Calculated properties

Compound & Case & Theory & Remark & Removal energy (at the easiest site found, with any ligands taken from the surface) [eV] \\
\hline
H-covered 4H-SiC(0001) face (H:Si = 1:1 in the top layer) after 6.1 H per nm² are replaced by Br & removal of one surface atom as SiBr4(g), surface unit cell of 0.98 nm² & HSE06//r2SCAN+rVV10 & not checked against measurements; an upper bound; on the hexagonally stacked one of this polytype's two terraces & 7.74 \\
clean Au(100) surface after uptake of 17.8 S atoms/nm² & removal of one surface atom as Au(g), surface unit cell of 1.34 nm² & rev-vdW-DF2//r2SCAN+rVV10 & not checked against measurements; a rebuilt layer, which a real surface needn't reach; an upper bound & 3.65 \\
OH-capped Si(111) with 7.8 OH per nm² swapped for Cl (one OH on every top Si before exchange) & removal of one surface atom as SiCl4(g), surface unit cell of 1.15 nm² & r2SCAN+rVV10 & not checked against measurements; an upper bound & 6.40 \\
GaN(0001) with 7.6 × 10¹⁴ HCl/cm² adsorbed on an initial termination of 75% Ga–OH and 25% Ga–H₂O & removal of one surface atom as GaCl3(g), surface unit cell of 1.05 nm² & HSE06//r2SCAN+rVV10 & not checked against measurements; a rebuilt layer, which a real surface needn't reach; an upper bound; the polar slab has an unscreened field; the starting surface has a lower form & 2.50 \\
reconstructed hydroxylated tetragonal SrTiO₃(001), SrO-terminated, with OH bridging two Sr and lattice OH, after adsorbing 3.3 HF per nm² & removal of one surface atom as SrF2(g), surface unit cell of 1.21 nm² & RPBE//r2SCAN+rVV10 & not checked against measurements; an upper bound & 2.87 \\
H-terminated Ge(110) (one H per top Ge atom) with 2.2 H per nm² replaced by Br & removal of one surface atom as GeBr(g), surface unit cell of 1.36 nm² & r2SCAN+rVV10 & not checked against measurements; an upper bound & 4.62 \\
initially bare Ir(100), after adsorbing 10.2 F per nm² & removal of one surface atom as IrF4(g), 1.18 nm² cell & r2SCAN+rVV10 & not checked against measurements; an upper bound & 4.87 \\
clean Ru(10-10) surface after uptake of 26.2 F atoms/nm² & removal of one surface atom as RuF4(g), surface unit cell of 0.92 nm² & RPBE//r2SCAN+rVV10 & not checked against measurements; a rebuilt layer, which a real surface needn't reach; an upper bound; its electronic state is in doubt & 0.35 \\
a-TiO₂(001) (a = anatase), initially bare, with 7.0 O per nm² each replaced by 2 Br & removal of one surface atom as TiBr4(g), surface unit cell of 1.28 nm² & rev-vdW-DF2//r2SCAN+rVV10 & not checked against measurements; a rebuilt layer, which a real surface needn't reach; an upper bound; the starting surface has a lower form & -0.16 \\
H/Si₀.₅Ge₀.₅(100)-p(2×2) (buckled dimers) at 9.8 H nm⁻², from the clean surface & removal of one surface atom as SiH2(g), surface unit cell of 1.23 nm² & RPBE//r2SCAN+rVV10 & not checked against measurements; a rebuilt layer, which a real surface needn't reach; an upper bound; one random arrangement of the alloy & 3.27 \\
diamond(111), with one H on each top C atom, after adsorbing 2.3 H per nm² & removal of one surface atom as CH4(g), surface unit cell of 0.88 nm² & r2SCAN+rVV10 & not checked against measurements; a rebuilt layer, which a real surface needn't reach; an upper bound & 3.41 \\
GaAs(110) + 13.3 Cl/nm² (adsorbed on the bare surface) & removal of one surface atom as GaCl3(g), surface unit cell of 1.35 nm² & HSE06//r2SCAN+rVV10 & not checked against measurements; a rebuilt layer, which a real surface needn't reach; an upper bound & 0.27 \\